With r2SCAN+rVV10, we obtain for Y2AgAu3In2 (P-4m2) (remark: doubtful: it includes the strain energy of another functional's geometry) an enthalpy of formation of -0.71 eV atom⁻¹.

Calculations on Fr2PdPtH4 (Amm2) with DFT-r2SCAN yield an enthalpy of formation of -0.35 eV atom⁻¹.

Calculations on ordered Al<sub>0.25</sub>In<sub>0.75</sub>Se (Pm-3m) with DFT (LDA) yield an enthalpy of formation of -0.43 eV atom⁻¹.

With DFT (LDA), we obtain for CaCuP (P6<sub>3</sub>/mmc) an enthalpy of formation of -0.94 eV atom⁻¹.

With DFT-r2SCAN, we obtain for lead(IV) sulfide (Pnnm) an enthalpy of formation of -0.38 eV atom⁻¹.

Calculations on Au<sub>10</sub>ZnAg (C2/m) with BEEF-vdW yield an enthalpy of formation of -0.05 eV atom⁻¹.

Calculations on InB2As2Sb (Imm2) with PET-OMAD-S (machine-learned potential) yield an enthalpy of formation of 0.20 eV atom⁻¹.

With MACE-MPA-0 (machine-learned potential), we obtain for Hf6Mn3Ni2Ir (Immm) an enthalpy of formation of -0.42 eV atom⁻¹.